r2SCAN ΔSCF on r2SCAN+rVV10 geometries run on amorphous SiO2 with 4.1 OH per nm², C atom (in a molecule with no bond to the surface; bonded to 3 H and N; one of 3 alike) of intact adsorbed NMe3, coverage 0.69 per nm² (remark: its lab check passed, but had no case like this; one small patch, and a learned potential made the glass; the surface is metastable, as it has a lower form; at best metastable, as a reacted form is lower) finished: C 1s BE (vs. E_vac of the adsorbate-free surface, one-point calibration to experiment) = 291.85 eV
r2SCAN ΔSCF on r2SCAN+rVV10 geometries run on pristine am-InGaZnO4 surface, C atom (bonded to O and W; one of 5 alike) of intact adsorbed W(CO)6, coverage 0.86 × 10¹⁴ cm⁻² (remark: its lab check passed, but had no case like this; one small patch, and a learned potential made the glass; a bond of the surface opens; less sure, as electrons probably drifted into a level that the hole pulls down) finished: C 1s BE (vs. E_vac of the adsorbate-free surface, one-point calibration to experiment) = 293.16 eV
HSE06 ΔSCF on r2SCAN+rVV10 geometries run on bare α-Al2O3 (0001) substrate, C atom (in C2H6FSi; bonded to 3 H and Si; one of 2 alike) of reacted SiMe3F (split into C2H6FSi (on Al and O) and CH3 (on Al)), coverage 0.73 × 10¹⁴ cm⁻² (remark: its lab check passed, but had no case like this; other products may be lower) finished: C 1s BE (vs. E_vac of the adsorbate-free surface, one-point calibration to experiment) = 289.55 eV
r2SCAN ΔSCF on r2SCAN+rVV10 geometries run on Ir(111), with a quarter layer of O in fcc hollows (2×2), C atom (in C10H10Co2O4; bonded to O and Co, and to Ir of the surface) of reacted dicobalt hexacarbonyl tert-butylacetylene (split into C10H10Co2O4 (on Ir), CO (on Ir and O) and CO2 (with O from the slab, with no bond to the surface)), coverage 0.98 per nm² (remark: its lab check passed, but had no case like this; other products may be lower) finished: C 1s core-electron binding energy (CEBE) from EF on a scale anchored to one measured line = 285.60 eV
PBEsol ΔSCF on r2SCAN+rVV10 geometries run on a-HfO2 (6.7 F/nm²), C atom (in C2H3O2; bonded to 3 H and C) of reacted acetic acid (split into C2H3O2 (on Hf) and H (on O)), coverage 0.84 × 10¹⁴ cm⁻² (remark: its lab check passed, but had no case like this; one small patch, and a learned potential made the glass; the surface is metastable, as it has a lower form; other products may be lower) finished: C 1s BE (vs. E_vac of the adsorbate-free surface, one-point calibration to experiment) = 291.06 eV
r2SCAN ΔSCF on r2SCAN+rVV10 geometries run on bare RuAl(110), C atom (bonded to 2 H and 2 C; one of 2 alike) of intact adsorbed BuSH, coverage 1.00 per nm² (remark: its lab check passed, but had no case like this; at best metastable, as a reacted form is lower; the hole is probably overscreened in this small cell; a charge-transfer final state, so the main line may lie higher) finished: C 1s core-electron binding energy (CEBE) from EF on a scale anchored to one measured line = 285.44 eV
r2SCAN ΔSCF on r2SCAN+rVV10 geometries run on clean (100)-oriented MgO surface, C atom (bonded to 2 H, O and C) of intact adsorbed EtOH, coverage 0.71 × 10¹⁴ cm⁻² finished: C 1s BE (vs. E_vac of the adsorbate-free surface, one-point calibration to experiment) = 291.34 eV
r2SCAN ΔSCF on r2SCAN+rVV10 geometries run on gaseous tris(dimethylamido)aluminium dimer ([Al(NMe2)3]2), C atom (bonded to 3 H and N; C-N 1.48 Å; one of 4 alike), isolated-molecule calculation (remark: its lab check passed, but lacked some of these elements) finished: C 1s CEBE (vs. vacuum, calibrated to one measured line) = 291.19 eV, C 1s BE shift from C with 4 bonded H neighbors in CH4 vapor = 0.35 eV, initial-state contribution to the C 1s core-level shift relative to C bonded to 4 H in gas-phase CH4 = 1.40 eV, final-state contribution to the C 1s core-level shift relative to C bonded to 4 H in gas-phase CH4 = -1.05 eV
r2SCAN ΔSCF on r2SCAN+rVV10 geometries run on clean C54 TiSi2(001) surface, C atom (bonded to 2 H and 2 C; one of 2 alike) of intact adsorbed BuSH, coverage 0.64 × 10¹⁴ cm⁻² (remark: its lab check passed, but had no case like this; the thin slab distorts; the surface is metastable, as it has a lower form; the hole is probably overscreened in this small cell) finished: C 1s core-electron binding energy (CEBE) from EF on a scale anchored to one measured line = 285.80 eV
RPBE ΔSCF on r2SCAN+rVV10 geometries run on gaseous tetraisopropoxotitanium (Ti(OiPr)4), C atom (bonded to 3 H and C; one of 8 alike), isolated-molecule calculation finished: C 1s CEBE (vs. vacuum, calibrated to one measured line) = 290.08 eV, C 1s BE shift from C with 4 bonded H neighbors in CH4 vapor = -0.76 eV
RPBE ΔSCF on r2SCAN+rVV10 geometries run on p(2×1)-O/Mo(110) (0.5 ML, threefold hollow), C atom (bonded to H and 2 C; one of 4 alike) of intact adsorbed benzotriazole, coverage 0.89 × 10¹⁴ cm⁻² (remark: its lab check passed, but had no case like this) finished: C 1s core-electron binding energy (CEBE) from EF on a scale anchored to one measured line = 284.21 eV
r2SCAN ΔSCF on r2SCAN+rVV10 geometries run on uncovered (0001) face of ruthenium, C atom (bonded to 3 C, and to Ru of the surface) of intact adsorbed benzaldehyde, coverage 0.99 × 10¹⁴ cm⁻² (remark: its lab check passed, but had no case like this) finished: C 1s core-electron binding energy (CEBE) from EF on a scale anchored to one measured line = 284.75 eV
RPBE ΔSCF on r2SCAN+rVV10 geometries run on gaseous acetylacetone (enol) (Hacac), C atom (bonded to H and 2 C), isolated-molecule calculation finished: C 1s CEBE (vs. vacuum, calibrated to one measured line) = 290.05 eV, C 1s BE shift from C with 4 bonded H neighbors in CH4 vapor = -0.79 eV
RPBE ΔSCF on r2SCAN+rVV10 geometries run on TiN(111) covered by 2/3 ML O + 1/3 ML OH, both on the N sites that continue the bulk lattice, C atom (in C5H9N2, which has no bond to the surface; bonded to H, C and N; one of 2 alike) of reacted 1,3-dimethylimidazol-2-ylidene (turned into C5H9N2 (with H from the slab, with no bond to the surface)), coverage 1.08 × 10¹⁴ cm⁻² (remark: its lab check passed, but had no case like this; an idealized termination; other products may be lower; the hole is probably overscreened in this small cell; a charge-transfer final state, so the main line may lie higher) finished: C 1s core-electron binding energy (CEBE) from EF on a scale anchored to one measured line = 286.45 eV
PBEsol ΔSCF on r2SCAN+rVV10 geometries run on gaseous tricarbonyl(nitrosyl)cobalt (Co(CO)3(NO)), C atom (bonded to O and Co; one of 3 alike), isolated-molecule calculation finished: C 1s CEBE (vs. vacuum, calibrated to one measured line) = 293.85 eV, C 1s BE shift from C with 4 bonded H neighbors in CH4 vapor = 3.01 eV
r2SCAN ΔSCF on r2SCAN+rVV10 geometries run on clean Ge(100)-p(2×2) surface with asymmetric dimers, C atom (in C9H24HfN3; bonded to 3 H and N; one of 3 alike) of the adsorbed product of the step Hf(NEtMe)4 → Hf(NEtMe)3* + NEtMe*, coverage 0.78 × 10¹⁴ cm⁻² (remark: its lab check passed, but had no case like this; the product may have lower forms) finished: C 1s BE (vs. E_vac of the adsorbate-free surface, one-point calibration to experiment) = 290.55 eV
HSE06 ΔSCF on r2SCAN+rVV10 geometries run on bare monoclinic ZrO2(-111), C atom (bonded to 3 H and C) of intact adsorbed acetic acid, coverage 0.75 per nm² (remark: its lab check passed, but had no case like this; at best metastable, as a reacted form is lower) finished: C 1s BE (vs. E_vac of the adsorbate-free surface, one-point calibration to experiment) = 290.27 eV
HSE06 ΔSCF on r2SCAN+rVV10 geometries run on Si(100)-(2×1) with one OH and one H coadsorbed on each dimer in a non-alternating arrangement along the row, C atom (in C12H33HfN4; bonded to 3 H and C; C-C 1.51 Å) of reacted Hf(NEtMe)4 (turned into C12H33HfN4 (with H from the slab, on O)), coverage 0.42 × 10¹⁴ cm⁻² (remark: its lab check passed, but had no case like this; other products may be lower) finished: C 1s BE (vs. E_vac of the adsorbate-free surface, one-point calibration to experiment) = 289.76 eV
PBEsol ΔSCF on r2SCAN+rVV10 geometries run on bare NiSi (010) substrate (Pnma axes, b < a, c), C atom (in CH3AlCl; bonded to 3 H and Al) of reacted AlMe2Cl (split into CH3AlCl (on Ni and Si) and CH3 (on Si)), coverage 0.89 × 10¹⁴ cm⁻² (remark: its lab check passed, but had no case like this; the thin slab distorts; the surface is metastable, as it has a lower form; other products may be lower) finished: C 1s core-electron binding energy (CEBE) from EF on a scale anchored to one measured line = 283.46 eV
r2SCAN ΔSCF on r2SCAN+rVV10 geometries run on AlN(0001) with NH2 (θ = 3/4) and NH3 (θ = 1/4) coadsorbed on separate top-layer Al atoms, C atom (in C4HF5; bonded to H and 2 C) of reacted hexafluorobutadiene (split into C4HF5 (with H from the slab, on N) and F (with no bond to the surface)), coverage 1.00 × 10¹⁴ cm⁻² (remark: its lab check passed, but had no case like this; the slab has an unscreened polarization field; the slab's own field lowers the top's lines by roughly 0.55 eV against the substrate's; other products may be lower) finished: C 1s BE (vs. E_vac of the adsorbate-free surface, one-point calibration to experiment) = 288.77 eV
r2SCAN ΔSCF on r2SCAN+rVV10 geometries run on β-Si3N4(0001) surface with 6.0 NH2 and 6.0 NH groups per nm², C atom (bonded to H and 2 C; one of 3 alike) of intact adsorbed MgCp2, coverage 0.67 × 10¹⁴ cm⁻² (remark: its lab check passed, but had no case like this; partly dissociated, with a bond stretched by over 18%) finished: C 1s BE (vs. E_vac of the adsorbate-free surface, one-point calibration to experiment) = 287.55 eV
r2SCAN ΔSCF on r2SCAN+rVV10 geometries run on uncovered (111) face of copper, C atom (bonded to 2 F and C, and to Cu of the surface; one of 2 alike) of intact adsorbed C2F4, coverage 1.14 × 10¹⁴ cm⁻² (remark: its lab check passed, but had no case like this) finished: C 1s core-electron binding energy (CEBE) from EF on a scale anchored to one measured line = 286.76 eV
r2SCAN ΔSCF on r2SCAN+rVV10 geometries run on gaseous bis(acetylacetonato)zinc (Zn(acac)2), C atom (bonded to O and 2 C; one of 4 alike), isolated-molecule calculation (remark: its lab check passed, but lacked some of these elements) finished: C 1s CEBE (vs. vacuum, calibrated to one measured line) = 292.45 eV, C 1s BE shift from C with 4 bonded H neighbors in CH4 vapor = 1.61 eV, initial-state contribution to the C 1s core-level shift relative to C bonded to 4 H in gas-phase CH4 = 2.95 eV, final-state contribution to the C 1s core-level shift relative to C bonded to 4 H in gas-phase CH4 = -1.34 eV
PBEsol ΔSCF on r2SCAN+rVV10 geometries run on gaseous pentamethylcyclopentadiene (C5Me5H), C atom (bonded to 3 H and C; C-C 1.49 Å; the lower in binding energy of 2 such; one of 2 alike), isolated molecule finished: C 1s CEBE (vs. vacuum, calibrated to one measured line) = 290.35 eV, C 1s BE shift from C with 4 bonded H neighbors in CH4 vapor = -0.49 eV
PBEsol ΔSCF on r2SCAN+rVV10 geometries run on gaseous trifluoroacetic acid (CF3COOH), C atom (bonded to 2 O and C), isolated molecule finished: C 1s CEBE (vs. vacuum, calibrated to one measured line) = 296.24 eV, C 1s BE shift from C with 4 bonded H neighbors in CH4 vapor = 5.40 eV
RPBE ΔSCF on r2SCAN+rVV10 geometries run on bare W(110), C atom (in CO; bonded to O, and to 3 W of the surface) of reacted W(CO)6 (split into C5O5W (on W) and CO (on W)), coverage 0.88 per nm² (remark: its lab check passed, but had no case like this; other products may be lower) finished: C 1s core-electron binding energy (CEBE) from EF on a scale anchored to one measured line = 284.77 eV
RPBE ΔSCF on r2SCAN+rVV10 geometries run on bare Rh(111), C atom (in CH3; bonded to 3 H, and to 3 Rh of the surface) of reacted GaMe3 (split into CH3Ga (on Rh) and 2 × CH3 (on Rh)), coverage 1.01 per nm² (remark: its lab check passed, but had no case like this; other products may be lower) finished: C 1s core-electron binding energy (CEBE) from EF on a scale anchored to one measured line = 284.15 eV
RPBE ΔSCF on r2SCAN+rVV10 geometries run on bare TiC(100), surface C atom (bonded to 5 Ti; level with the surface's top heavy atom; one of 13 alike) (remark: its lab check passed, but had no case like this) finished: C 1s core-electron binding energy (CEBE) from EF on a scale anchored to one measured line = 281.60 eV, ΔBE(C 1s) vs. the substrate peak = -0.22 eV